Computed values

Task: estimate the DD-r2SCAN result for N on O's site next to P on Si's site in alpha-quartz SiO2 in P3221 (in its lowest form at each charge) (remark: not checked against measurements).
Answer: relaxation volume in charge state +1 with the Fermi level at the valence band maximum -8.9 Å^3 and ΔV$_{rel}$ (q = +1, E$_F$ = E$_C$) 11.8 Å^3

Q: What does r2SCAN-D4//ωB97X-D3(BJ) give for gaseous Hf(OMe)3(SMe) (name: (methanethiolato)trimethoxohafnium) (remark: not checked against measurements; the ion is at best metastable; a dipole-bound anion wouldn't show in this basis)?
A: The adiabatic electron affinity (AEA) is -0.26 eV.

Q: What does PBE0-D3(BJ)//ωB97X-D3(BJ) give for gaseous Sn(NMe2)4 (name: tetrakis(dimethylamido)tin (TDMASn)) (remark: not checked against measurements)?
A: The vertical ionization energy is 7.22 eV, the IP_ad is 6.89 eV, the adiabatic electron affinity (AEA) is 0.37 eV and the vertical detachment energy of the anion is 1.49 eV.

Q: What does ωB97M-V//ωB97X-D3(BJ) give for the removal of NH$_2$ from gaseous HfCl(NH$_2$) to leave HfCl (remark: not checked against measurements; the spin-orbit correction may lower a closed shell slightly too much)?
A: The bond cleavage energy at 0 K is 4.54 eV.

Q: What does RPBE on rescaled r2SCAN geometries give for (001) cleavage of Al$_3$Ti in No. 139 (D022 structure, cut between atomic planes 2.14 Å apart, with Al outermost on one side and Ti and Al on the other) (remark: not checked against measurements)?
A: The Griffith work of fracture after relaxation in a 1×1 in-plane cell (both fracture surfaces together) is 2.99 J m⁻², the unrelaxed cleavage energy (total for both faces) is 3.41 J m⁻² and the rigid-block cohesive strength estimated at the separation of maximum traction in r2SCAN is 20.9 GPa.

Task: estimate the DFT-PBEsol result for a C interstitial defect in W in No. 229 (remark: not checked against measurements).
Answer: relative formation energy of C (most stable site = 0) 0.00 eV

Task: estimate the DFT-r2SCAN result for N_O in amorphous In-Ga-Zn-O (In:Ga:Zn = 1:1:2) (nearest neighbors of the original O atom: Ga (1.92 Å), Zn (1.94 Å), Zn (2.03 Å), In (2.20 Å), E$_F$ = E$_C$, vs. ½N$_2$ and ½O$_2$) (remark: a learned potential made the glass; not checked against measurements, and a related check on crystals missed; a single hole may be bound too weakly; one site in one model).
Answer: E$_{form}$, charge state 0 4.75 eV

Q: What does HSE06 on r2SCAN geometries give for an O atom (bonded to 3 Zn; 3.72 Å from the defect) at interstitial H (charge -1; as a hydroxyl; nearest metals Zn at 2.4 Å, Zn at 2.4 Å, In at 2.5 Å, In at 2.6 Å and Zn at 3.4 Å) in amorphous In-Zn mixed oxide with a molar In-to-Zn ratio of 1:3 (remark: such values missed their lab check; a learned potential made the glass; it may ionize in a larger cell; metals trap two of the electrons, and in HSE06 such forms are almost never as stable as charge +1; the sign means little, as η is near 1)?
A: The ¹⁷O quadrupolar coupling constant C_Q is 3.34 MHz.

Q: What does r2SCAN+rVV10 give for Ru(EtCp)2 adsorbed on fluorinated β-Ga2O3(010), with 2.9 terminal F and 8.7 bridging F per nm² (undissociated, 0.73 molecules/nm²) (remark: not checked against measurements; the surface is metastable, as it has a lower form; a bond of the surface opens)?
A: The binding energy to the surface (negative if bound) is -1.90 eV.

Q: What does RPBE on rescaled r2SCAN geometries give for the N–N interstitial–interstitial complex in Cu in No. 225 (supercell, N$_{sites}$ = 108) (remark: not checked against measurements; only an order of magnitude, with no vibrational entropy)?
A: The equilibrium log₁₀[c$_{pair}$/(c$_1$ c$_2$)] in dilute solution at 100 °C (c$_1$ and c$_2$ for unpaired atoms, all concentrations per host atom) is 2.4 and the equilibrium log₁₀[c$_{pair}$/(c$_1$ c$_2$)] in dilute solution at 400 °C (c$_1$ and c$_2$ for unpaired atoms, all concentrations per host atom) is 1.5.

Task: estimate the RPBE//rev-vdW-DF2 result for the reaction 2 RuAl(s) + Ru(dmbd)(CO)3(g) → Al2O3(s) + 3 Ru(s) + 13/2 C(s) + 5/2 CH4(g) (dmbd: 2,3-dimethylbutadiene) (remark: this method missed its lab check, putting depositions too far uphill).
Answer: reaction energy from total electronic energies -8.08 eV, Gibbs reaction energy at 200 °C, all gases at 1 bar each -8.19 eV, Gibbs reaction energy at 300 °C, all gases at 1 bar each -8.19 eV and Gibbs reaction energy at 400 °C, all gases at 1 bar each -8.18 eV

Task: estimate the DFT-r2SCAN result for the perfect 60° dislocation in BN in F-43m (Burgers vector 1/2⟨110⟩, line along ⟨110⟩, glide plane (111), lowest core structure found, dipole array with cores 12 Å apart) (remark: not checked against measurements).
Answer: mean core energy of the B and N cores for a core radius of one Burgers vector 1.593 eV/Å, total dislocation energy per unit length, core plus elastic, averaged over the B and N cores 3.620 eV/Å, pre-logarithmic factor of the dislocation elastic energy 1.425 eV/Å and mean dislocation formation volume per unit length for the B and N cores 1.8 Å³/Å

Task: estimate the DFT-r2SCAN result for an O atom (neighbours Zn at 1.96 Å (which has 4 O), Zn at 2.05 Å (4 O), In at 2.19 Å (6 O), In at 2.51 Å (5 O); 3.38 Å from the defect) at an O vacancy (charge +1; the missing O was bonded to 3 In; nearest metals In at 1.9 Å, In at 2.0 Å, In at 2.6 Å, Ga at 2.9 Å and In at 3.1 Å) in low-density amorphous structure of InGaZnO$_4$ at 5.53 grams per cubic centimetre (remark: not checked against measurements; a learned potential made the glass; this form is never the stable one in HSE06).
Answer: one-third of the trace of the ¹⁷O hyperfine tensor -64.4 MHz, ¹⁷O hyperfine principal value (smallest in magnitude) -50.2 MHz, principal ¹⁷O hyperfine coupling constant of intermediate magnitude -50.4 MHz and ¹⁷O hyperfine principal value (largest in magnitude) -92.5 MHz

Task: estimate the ωB97M(2)//PBE0-D3(BJ) result for the gas-phase reaction Mg(NHMe)2 → MgH(NHMe) + HN=CH2 (remark: not checked against measurements; the saddle lies below the separated products).
Answer: enthalpy of activation at 298 K (one step) 135.8 kJ mol⁻¹

Q: What does ωB97M-V//PBE0-D3(BJ) give for the gas-phase reaction Ti(NMe2)4 + H2S → Ti(NMe2)3(SH) + HNMe2 (remark: not checked against measurements)?
A: The ΔH$_{rxn}$ at 298 K is -34.9 kJ mol⁻¹, the Gibbs free energy change of the reaction at 298 K and 1 bar is -42 kJ mol⁻¹, the Gibbs free energy change of the reaction at 500 K and 1 bar is -49 kJ mol⁻¹ and the Gibbs free energy change of the reaction at 700 K and 1 bar is -56 kJ mol⁻¹.

Q: What does r2SCAN-D4//PBE0-D3(BJ) give for the gas-phase reaction Mn(MeCp)(CO)3 → Mn(CO)3 + MeCp (remark: not checked against measurements; a ground state's spin is unsure)?
A: The ΔH$_{diss}$(298 K) of the bond is 467.8 kJ mol⁻¹.

Q: What does HSE06 on r2SCAN geometries give for an O atom (bonded to 3 In and 1 Ga at 1.82 to 2.39 Å) in amorphous In-Ga mixed oxide with a molar In-to-Ga ratio of 1:1 (melt-quench model no. 2, without defects) (remark: such values missed their lab check; a learned potential made the glass; the sign means little, as η is near 1)?
A: The ¹⁷O quadrupolar coupling constant C_Q is -1.60 MHz.

Task: estimate the r2SCAN+rVV10 result for Be and Sn co-doped wurtzite AlN (16.7% and 16.7% of cation sites, respectively) (fully relaxed, single Al$_{32}$Be$_8$Sn$_8$N$_{48}$ SQS).
Answer: mean Z* of N normal to the c axis -2.54 e and mean c-axis Born effective charge of N -2.71 e

Task: estimate the DFT-r2SCAN result for a Ga atom (bonded to 4 O; 3.62 Å from the defect) at interstitial H (charge +1; as a hydroxyl; nearest metals Ga at 2.5 Å, Zn at 2.5 Å, In at 3.0 Å, Ga at 3.4 Å and In at 3.4 Å) in a-In–Ga–Zn–O with cation ratio In:Ga:Zn = 1:4:1 (remark: such values missed their lab check; a learned potential made the glass).
Answer: NQCC C_Q for Ga-71 -5.7 MHz and electric field gradient asymmetry parameter 0.24

Q: What does rev-vdW-DF2//r2SCAN+rVV10 give for a neutral C atom on Si's site in 2×1-reconstructed clean Si(001) (periodic surface cell, 2.36 nm²) (remark: r2SCAN+rVV10 missed its lab check)?
A: The segregation energy from the ninth to the sixth atomic layer, negative if favourable is -0.05 eV.

Q: What does rev-vdW-DF2 give for gaseous GaC2H9N2, the monomer of Ga2(C2H7N2)2H4 (C2H7N2 has SMILES CN(C)[NH-]) (from the crystal with space group Cc, 2 formula units per primitive cell)?
A: The permanent dipole moment is 1.27 D and the lowest harmonic vibrational frequency is 64 cm⁻¹.

Q: What does r2SCAN+rVV10//rev-vdW-DF2 give for C2 adsorbed on Ru(10-15) (remark: the same calculation in rev-vdW-DF2 missed its lab check)?
A: The ΔE$_{form}$ (ref. CH$_4$(g) and H$_2$(g)) is 2.09 eV.

Task: estimate the PBE0-D3(BJ) result for the gas-phase reaction Al(N(CH3)2)2(CH3O) → Al(N(CH3)2)(CH3O) + N(CH3)2 (remark: not checked against measurements).
Answer: Δ$_r$H(298 K) 356.8 kJ mol⁻¹ and reaction entropy ΔS at T = 298 K and p = 1 bar 190 J/(mol K)

Q: What does PW6B95-D3(BJ)//ωB97X-D3(BJ) give for the gas-phase abstraction MoHCp(CO)3 + H → MoCp(CO)3 + H2 (remark: the same calculation in ωB97M-V missed its lab check on transition metals' reaction enthalpies)?
A: The Δ$_r$H(298 K) is -149.7 kJ mol⁻¹.

Task: estimate the r2SCAN+rVV10 result for monolayer GeS (SnS type) (at +4% biaxial strain, uniform polarization reversal at fixed lattice, at the transition state) (remark: not checked against measurements).
Answer: closest Ge–S contact around 5-coordinate Ge 2.31 Å, longest Ge–S bond length (5-fold coordinated Ge) 3.42 Å, closest Ge–S contact around 4-coordinate Ge 2.33 Å and longest Ge–S bond length (4-fold coordinated Ge) 3.57 Å

Task: estimate the harmonic transition-state theory on rev-vdW-DF2 result for the elementary step SiH$_3$F* + * → SiH$_2$F* + H* on Mo(110) (remark: this method missed its lab check on barriers; it probably has a faster way to split).
Answer: log10 k$_f$(200 °C) in s⁻¹ 12.8, log10 k$_f$(300 °C) in s⁻¹ 12.8, log10 k$_f$(400 °C) in s⁻¹ 12.8, log₁₀(k_−1/s⁻¹), reverse step, per site with θ = 1 for each reacting adsorbate, T = 300 °C 8.5 and log10 of the reactive uptake coefficient per gas-surface collision at T = 300 °C 0.0

Q: What does DFT-HSE06 give for wurtzite AlN with Mg on 25% of the cation sites and Ti on 25% of the cation sites (stress-free, one quasi-random Al24Mg12Ti12N48 cell, single domain) (remark: the same calculation in r2SCAN+rVV10 missed its lab check)?
A: The piezoelectric charge coefficient (d33) is 16.0 pm/V, the piezoelectric charge coefficient (d31) is -5.7 pm/V, the piezoelectric charge coefficient (d15) is -1.8 pm/V and the clamped-film piezoelectric coefficient d33,f along c is 9.40 pm/V.

Task: estimate the DFT-PBEsol result for the band of the rock of CH3 bonded to Si (the highest in wavenumber of 3 such; 3 modes per cell) at the reacting site after the step Si-H* + SiMe3(NMe2) → Si-SiMe3* + HNMe2 on dimerized 2×1 (100) surface of Si$_{0.5}$Ge$_{0.5}$ with one hydrogen atom chemisorbed on each dimer atom (supercell cross-section 1.2 nm²) (remark: one random arrangement of the alloy; the product may have lower forms).
Answer: ω$_{harm}$ (intensity-weighted mean) 817 cm⁻¹

Q: What does r2SCAN-D4//rev-vdW-DF2 give for solid Ru(C8H10O)(acac)2 (C8H10O has SMILES C1=CC2CC=CC(C1)O2) (P$\bar{1}$ molecular crystal with 2 formula units in the primitive unit cell) (remark: the same calculation in rev-vdW-DF2 missed its lab check on differences between like compounds)?
A: The static sublimation energy without vibrational contributions is 131.1 kJ mol⁻¹, the estimated sublimation enthalpy ΔH$_{sub}$ at 298 K (static ΔE$_{sub}$ − 2RT) is 126.2 kJ mol⁻¹ and the dispersion component (D4) of the static energy of sublimation is 85.7 kJ mol⁻¹.

Q: What does HISS give for a regular C-C bond with added 2 H near the interface of SiO2 on the polar faces of 4H-SiC (model 4) (distance from interface 1 1.1 Å, within 4H-SiC, (0001) Si-face in contact with SiO$_2$) (remark: one site in one model; the defect moves or rebonds away from this site; not checked against measurements)?
A: The passivation energy gain relative to 2 free H atoms (positive = bound), for charge +2 both with and without the added atoms is 5.43 eV, the passivation energy gain relative to 2 free H atoms (positive = bound), for charge +1 both with and without the added atoms is 5.50 eV, the passivation energy gain relative to 2 free H atoms (positive = bound), for charge 0 both with and without the added atoms is 4.85 eV, the binding energy (positive if bound) relative to 2 free H atoms (Fermi level at the VBM of 4H-SiC) is 5.43 eV, the binding energy (positive if bound) relative to 2 free H atoms (Fermi level at mid-gap of 4H-SiC) is 4.85 eV and the binding energy (positive if bound) relative to 2 free H atoms (Fermi level at the CBM of 4H-SiC) is 4.85 eV.

Task: estimate the ωB97M-V/SMD//B3LYP-D4 result for the second transition state for cleavage of the Ga–Sb bond in the GaSb cluster model Ga(OH)$_2$(H$_2$O)-SbH$_2$ by OH⁻ in water (3 further explicit waters, etchant at 1 mol/L, hydrolysis; at this point: H transfer).
Answer: partial charge on the central Ga from IAO population analysis 1.35 e and charge of the departing Sb atom in the intrinsic atomic orbital basis -0.17 e

Task: estimate the RPBE//r2SCAN+rVV10 result for the removal of one surface atom as InH3(g) on clean InP(110) surface after uptake of 2.7 H atoms/nm² (1.47 nm^2 surface supercell) (remark: not checked against measurements; an upper bound).
Answer: E$_{removal}$ (easiest site found, any ligands from the surface) 2.69 eV